Computed values

Crystal & System & Method & Remark & Ga 1s XPS binding energy shift (initial-state approximation) referenced to the mean of all Ga sites in the defect-free film [eV] & Ga 1s binding energy shift in the initial-state approximation, relative to the same atom without the defect [eV] \\
\hline
amorphous InGaZnO4 & Ga atom (bonded to 4 O; 3.55 Å from the defect) at interstitial H (charge +1; as a hydroxyl; nearest metals In at 2.6 Å, In at 2.7 Å, Ga at 3.0 Å, Ga at 3.0 Å and Zn at 3.4 Å) & r2SCAN & not checked against measurements; a learned potential made the glass; without the cell's charged background, about 0.2 eV higher per unit of positive charge; with the core hole its sign may differ & 0.03 & 0.05 \\